LiSiB (space group F-43m), temperature: 300, carriers: electrons, doping: 19 by r2SCAN's bands with HSE06's correction to the gap (without spin-orbit coupling) → calculated bandgap used in the calculation 0.67 eV